Computed values

Q: What does DD-RSH-CAM give for Cr replacing Al in Al3 Ga1 P4 [P-43m, no. 215] (ordered phase of the alloy) (remark: this method missed its lab check on levels)?
A: The E_ZPL (electron capture, initial charge 0) is 1.35 eV, the dFC (electron capture, initial charge state 0) is 0.25 eV, the average phonon energy for electron capture in charge state 0 is 39 meV, the HR factor S, lower limit (e⁻ capture, charge state 0) is 6.5, the classical energy barrier to non-radiative electron capture by the defect in charge state 0 is 1.22 eV and the peak photon energy emitted if electron capture by the 0 charge state is radiative is 1.10 eV.

Q: What does r2SCAN+rVV10//rev-vdW-DF2 give for the reaction Ir(EtCp)(cod)* → Ir(EtCp)* + cod* on Ir(211) precovered with 7.7 NH per nm² (1.82 nm² cell, cod: 1,5-cyclooctadiene) (remark: the same calculation in rev-vdW-DF2 missed its lab check on clean surfaces' barriers; an adsorbed state may be short-lived; the path may rise further; only an estimate, as no saddle converged)?
A: The activation barrier relative to the adsorbed reactant is 2.48 eV.

Task: estimate the DFT (r2SCAN) result for F-43m 3C-SiC with Zn impurities filling 3.12% of the C sites (N_Zn = 1.5×10²¹ cm⁻³) (periodic neutral impurities, r2SCAN lattice of the undoped host, spin-orbit coupling neglected) (remark: not checked against measurements).
Answer: unfolded valence-band dispersion velocity relative to the undoped valence band, at the energy where one hole per dopant would be accommodated 0.93, fraction of spectral weight preserved in the unfolded valence band at the energy that one hole per impurity atom would reach 71 %, Zn share of the valence band at the Fermi level for one hole per dopant 0.8 % and valence-band projection onto the replaced host atom prior to doping, at the Fermi level of one hole per dopant 2.3 %

Q: What does HSE06 ΔSCF give for an N atom (bonded to 1 H at 1.02 Å and 2 Si at 1.69 to 1.72 Å; 2.8 Å from the defect's centre; 2.8 Å into the amorphous Si3N4 from the interface at the metal face (0001) of Al0.25Ga0.75N) at an N dangling bond (backed by two Si and one Ga) (charge -1; 1.1 Å into the amorphous Si3N4 from the interface at the metal face (0001) of Al0.25Ga0.75N) in a stack of Si3N4 on the polar planes of Al0.25Ga0.75N (remark: atoms' shifts narrowly missed their lab check; one small model of the interface)?
A: The N 1s chemical shift relative to the same atom in the absence of the defect is -0.81 eV.

Task: estimate the r2SCAN ΔSCF on r2SCAN+rVV10 geometries result for a C atom (bonded to H and 2 C) of intact adsorbed acetylacetone (enol) on hydroxylated m-HfO2(001) at a bridging OH coverage of 7.6 nm⁻² (θ = 0.95 nm⁻²) (remark: not checked against measurements; at best metastable, as a reacted form is lower).
Answer: ΔEB(C 1s) relative to gas-phase acacH (C bonded to H and 2 C) -0.33 eV, initial-state part of the C 1s shift (relative to C bonded to H and 2 C in gaseous Hacac) 0.74 eV and final-state (screening) part of the C 1s shift (relative to C bonded to H and 2 C in gaseous Hacac) -1.07 eV

Task: estimate the rev-vdW-DF2 result for an ordered monolayer of the carboxylic acid C9H18O2 (R-COOH → RCOO* + ½ H2, R = octyl) on clean Pt(111) (packing density 4.28 molecules/nm², 2 per supercell).
Answer: number of gauche dihedrals in the tail chains 0 per cell, average number of molecule–surface bonds 2 per molecule and average O–Pt bond length (molecule–surface) 2.12 Å

Q: What does DD-PBE0 on HSE06 geometries give for Ca on Ga's site next to Fe on Ga's site in beta-Ga2O3 [C2/m] (charge +1, spin 3/2, on the Ga site with 6 O at a mean 2.00 Å and the Ga site with 6 O at a mean 2.00 Å, about C1 symmetry, nucleus: O with 1 Fe at 1.87 Å and 2 Ga at 1.89 to 1.93 Å, 1.87 Å from the atom with the most spin) (remark: the ground state is unsure)?
A: The ¹⁷O isotropic hyperfine coupling constant is -6.88 MHz, the ¹⁷O anisotropic HFCC A_aniso (A∥ = A_iso + 2A_aniso) is -4.29 MHz, the electric quadrupole interaction constant eQV_zz/h of O-17 is 7.50 MHz and the Voronoi spin population of the atom is 0.028 electrons.

Q: What does r2SCAN-D4/SMD//B3LYP-D4 give for the aqueous oxidation of the Si-H bond of Si(SiH3)2F-H (a cluster model of silicon) by H2O2 with NH3 (microsolvated by 3 additional waters, 1 M etchant with its components preassociated, oxidation via a stepwise route) (remark: this method missed its lab check; the change with temperature is unreliable)?
A: The log10 of the pseudo-first-order Eyring rate constant per bond in s⁻¹ at 80 °C and 1 mol/L preassociated etchant is 6.6.

Q: What does r2SCAN molecular dynamics give for the recoil ejection of Mo from the surface of initially bare Mo(100), then modified (added S: 10.1 per nm²) (kick along the outward normal to the Mo atom, which has 9 Mo-Mo and 4 Mo-S bonds to the surface and lies 1.56 Å below the highest atom, 0.79 nm² cell at 0 K, one trajectory after a recoil of 11.1 eV)?
A: The force pulling the Mo atom back toward the surface at 107.43 fs is 1.40 eV/Å, the force pulling the Mo atom back toward the surface at 132.28 fs is 0.98 eV/Å, the force pulling the Mo atom back toward the surface at 157.76 fs is 0.65 eV/Å, the force pulling the Mo atom back toward the surface at 187.49 fs is 0.64 eV/Å and the force pulling the Mo atom back toward the surface at 221.46 fs is 0.30 eV/Å.

Q: What does r2SCAN ΔSCF on HSE06 geometries give for an O atom (bonded to 2 Hf at 2.07 to 2.32 Å and 2 Zr at 2.10 to 2.28 Å; 2.5 Å from the defect's centre; 5.4 Å into the orthorhombic Hf0.5Zr0.5O2 from the interface) at an O vacancy (charge 0; 4.5 Å into the orthorhombic Hf0.5Zr0.5O2 from the interface) in a stack of orthorhombic Hf0.5Zr0.5O2(100) on amorphous SiO2 (remark: atoms' shifts narrowly missed their lab check; one small model of the interface; the alloy is an ordered stand-in)?
A: The O 1s chemical shift relative to the same atom in the absence of the defect is 0.02 eV.

Q: What does DFT (r2SCAN) give for the Zn–Si complex (Zn_Al–Si_Al) in α-aluminium oxide [R-3c, no. 167] (C1 geometry, q = +1)?
A: The mean separation of the defect's silicon atom from 3 neighbouring oxygen atoms is 1.756 Å and the total spin magnetic moment is 1 μB.

Task: estimate the DFT (PBEsol) result for diffusion of the interstitial O along the Σ7 (321)[-111] symmetric tilt grain boundary in CsCl-type RuAl (remark: not checked against measurements).
Answer: diffusion barrier along [-111] 0.91 eV, diffusion barrier along [1-45] 1.56 eV, lowest-direction migration energy relative to bulk -0.47 eV and migration barrier in the easiest direction minus the bulk's, plus the segregation energy -1.50 eV

Q: What does DFT (r2SCAN) give for Sb solute at the (10-12)[1-210] symmetrical tilt grain boundary in hcp Ru (most open Ru substitutional site, solute coverage 1/0.69 nm⁻²) (remark: this method missed its lab check)?
A: The energy of the segregated solute minus that of the solute on a substitutional site in bulk Ru is -0.37 eV.

Task: estimate the r2SCAN+rVV10 result for a free-standing (001) film of 6 cation layers cut from monoclinic (P21/c) Hf0.5Zr0.5O2 (Hf and Zr in alternate planes, 2×1 cell, bare, doped with 2 Sm for Hf and 1 O vacancy per 53 Å² cell, dopants in the middle layers) (remark: not checked against measurements).
Answer: effective coordination number averaged over Sm sites 6.75, average bond length d_avg at the Sm site 2.365 Å, average q_Bader(Sm) 2.16 e, Sm–Sm NN distance 4.86 Å, minimum Sm–oxygen vacancy separation 2.14 Å and mean per-bond change in bond vector at large distances from the dopants 0.15 Å

Q: What does PBEsol ΔSCF on r2SCAN+rVV10 geometries give for an O atom (bonded to H and C; donating an H bond to O) of intact adsorbed acetylacetone (enol) on clean Pd(111) (θ = 0.95 nm⁻²) (remark: its lab check passed, but had no case like this)?
A: The EB(O 1s) (EF = 0, calibrated to one experimental line) is 532.13 eV.

Task: estimate the DFT (r2SCAN) result for an O atom (bonded to 4 Zn at 1.93 to 2.15 Å) (the higher in coupling of 2 such) in amorphous Ga-Zn oxide (Ga:Zn = 1:5) (defect-free, quenched sample 5) (remark: such values missed their lab check; a learned potential made the glass).
Answer: electric quadrupole coupling constant C_Q of the O-17 nucleus -2.89 MHz and electric field gradient asymmetry parameter 0.41

Task: estimate the DFT (r2SCAN) result for an O vacancy with added 2 H near the interface of SiO2 on the polar faces of 4H-SiC (model 3) (depth 0.8 Å in a-SiO2 from interface 1, on Si-face 4H-SiC (0001)) (remark: one site in one model; one charge is only metastable; the same calculation in HSE06 missed its lab check).
Answer: +1/0 CTL referenced to the 4H-SiC VBM -0.09 eV and 0/-1 CTL referenced to the 4H-SiC VBM 2.97 eV

Task: estimate the HSE06 on r2SCAN geometries result for an In atom (bonded to 5 O and 1 H; to 5 O without the defect; 2.08 Å from the defect) at interstitial H (charge -1; as H on metal; nearest metals In at 1.8 Å, In at 2.1 Å, In at 2.4 Å, Zn at 3.0 Å and Zn at 3.1 Å) in a-InZnO (In:Zn = 2:1) (remark: such values missed their lab check, which had only other elements; a learned potential made the glass; usually not the lowest form at this charge).
Answer: ¹¹⁵In C_Q 388 MHz

Q: What does LAK on r2SCAN geometries give for an O atom (bonded to 3 Ga; 3.64 Å from the defect) at interstitial H (charge -1; as a hydroxyl; nearest metals Ga at 2.2 Å, Ga at 2.3 Å, In at 2.7 Å, Ga at 3.3 Å and Ga at 3.6 Å) in a-InGaO (In:Ga = 1:5) (remark: such values missed their lab check; a learned potential made the glass; the structure isn't a minimum in HSE06; it may ionize in a larger cell; metals trap two of the electrons, and in HSE06 such forms are almost never as stable as charge +1)?
A: The electric quadrupole coupling constant C_Q of the O-17 nucleus is 5.48 MHz.

Task: estimate the r2SCAN molecular dynamics result for one impact of a neutral 35 eV Ar atom on amorphous SiO2 with Si-CH3 at a density of 4.1 nm⁻² (impinging along the normal, 0.1 Å off the middle of the widest gap between top atoms, lateral distances 1.83 Å to O sitting 1.7 Å below the top and 1.53 Å to O sitting 2.5 Å below the top, 0 K slab, when the force on the projectile peaks) (remark: the total energy wasn't well conserved; one trajectory, not a mean; a learned potential made the glass).
Answer: kinetic energy of the projectile 11.67 eV

Q: What does DFT (r2SCAN) give for substitutional C on the P site at the In-core 30° Shockley partial in indium(III) phosphide [F-43m, no. 216] (Burgers vector 1/6⟨112⟩, line along ⟨110⟩, glide plane (111), core structure: glide set, with its core atoms paired along the line, one defect per 16.7 Å of line)?
A: The dNN(C) at the dislocation core, q = +1 is 2.15 Å, the q_Löwdin(C) at the dislocation core, defect charge q = +1 is -0.85 e, the separation between the most favourable binding site and the centre of the dislocation core in charge state +1 is 3.3 Å and the excess Voronoi volume of its most stable site in the clean dislocation core, for charge state +1 is 0.0 %.

Task: estimate the HSE06 on r2SCAN+rVV10 geometries result for zinc blende AlN with B on 4.17% of the cation sites and Lu on 4.17% of the cation sites (stress-free, one quasi-random Al44B2Lu2N48 cell) (remark: not checked against measurements).
Answer: E_VBM − E_VBM(wurtzite), aligned at the anions 0.07 eV and CBM relative to wurtzite CBM (aligned at the anions) -1.14 eV

Q: What does hybrid DFT (HSE06) give for wurtzite-type Zn0.67Mg0.33O containing Si at 4.17% of cation sites and charge-balancing cation vacancies at 4.17% of cation sites (zero pressure, one Zn28Mg16Si2O48 SQS) (remark: not checked against measurements)?
A: The lattice constant a is 3.251 Å and the c-axis length is 5.158 Å.

Task: estimate the PBEsol ΔSCF on r2SCAN+rVV10 geometries result for a surface Al atom (bonded to 3 N, and to O of the adsorbate; 0.1 Å above the adsorbate-free surface's top heavy atom) beside intact adsorbed hexafluoroacetylacetone (enol) on pristine AlN(10-10) (θ = 1.08 nm⁻²) (remark: its lab check passed, but had no case like this; its calibration, in a metal, may not carry over; at best metastable, as a reacted form is lower).
Answer: Al 2p3/2 core-level binding energy (CLBE, from the surface's pre-adsorption vacuum level, aligned to one measured peak) 78.48 eV

Q: What does PBE0-D3(BJ)//ωB97X-D3(BJ) give for the ligand-exchange pathway from TiH3Br + BH3 to TiH4 + BH2Br in the gas phase (remark: not checked against measurements)?
A: The ΔrH(298 K) is 120.8 kJ/mol.

Q: What does HSE06 on r2SCAN geometries give for an O atom (bonded to 4 In; 3.14 Å from the defect) at an O vacancy (charge 0; the missing O was bonded to 1 In and 2 Zn; nearest metals Zn at 1.6 Å, Zn at 1.6 Å, In at 1.8 Å, In at 3.1 Å and In at 3.6 Å) in amorphous In-Zn oxide (In:Zn = 5:1) (remark: such values missed their lab check; a learned potential made the glass; the sign means little, as η is near 1)?
A: The electric quadrupole coupling constant C_Q of the O-17 nucleus is 1.62 MHz.

Q: What does HSE06 on r2SCAN geometries give for a Zn atom (bonded to 4 O at 1.89 to 2.11 Å) in amorphous In-Ga-Zn-O (In:Ga:Zn = 1:2:1) (undefected host, quenched structure no. 7) (remark: such values missed their lab check; a learned potential made the glass; the sign means little, as η is near 1)?
A: The C_Q (e²qQ/h) of ⁶⁷Zn is 24.2 MHz.

Q: What does optB88-vdW//rev-vdW-DF2 give for CHCC* dissociating to CH* + C2* on Al/Cu-terminated η2 CuAl(001) in the b < c < a axis convention (remark: not checked against measurements)?
A: The reaction energy at infinite separation of the adsorbed species is 0.52 eV.

Task: estimate the harmonic transition-state theory on RPBE//rev-vdW-DF2 result for SiCl4(ads) → SiCl3(ads) + Cl(ads) over Si-precovered (14.4 per nm²) Ru/Si-terminated RuSi(110) of the CsCl type (0.97 nm² of surface per periodic cell) (remark: DFT didn't follow the whole path).
Answer: log10 γ at 300 °C, γ = reaction probability per gas-surface collision -15.6

Task: estimate the hybrid DFT (HSE06) result for Ag replacing Zr in monoclinic zirconium oxide (charge -2, spin 1/2, about C1 symmetry, nucleus: Zr with 7 O at 1.97 to 2.28 Å, 3.84 Å from the atom with the most spin) (remark: hardly checked against measurements for such a metal; the isotropic part is numerically unsure by about 3 MHz; the isotropic part lacks core polarization).
Answer: ⁹¹Zr isotropic hyperfine coupling constant -4.96 MHz

Q: What does rev-vdW-DF2 give for single-atom Hf on monolayer h-BN (remark: the same calculation in r2SCAN+rVV10 missed its lab check on barriers)?
A: The minimum activation energy for surface diffusion by hopping is 0.107 eV.

Q: What does DFT (PBEsol) give for Si2N2O [Cmc21] (sinoite structure, axes c < b < a, in shear on (001) along [110], other stresses relaxed) (remark: past the peak, where the crystal may have given way)?
A: The τ_true(γ = 28.4%) is 15.8 GPa.